Compound & Case & Method & Remark & C_Q(¹¹⁵In) [MHz] & Quadrupolar asymmetry parameter η_Q \\
\hline
amorphous InGaZnO4 generated with a cooling rate of 270 K/ps & In atom (bonded to 5 O; 2.79 Å from the defect) at interstitial H (charge -1; as a hydroxyl; nearest metals In at 2.7 Å, In at 2.8 Å, Ga at 3.2 Å, In at 3.5 Å and Zn at 3.5 Å) & r²SCAN & such values missed their lab check, which had only other elements; a learned potential made the glass; it may ionize in a larger cell; metals trap two of the electrons, and in HSE06 such forms are almost never as stable as charge +1 & -174 & 0.24 \\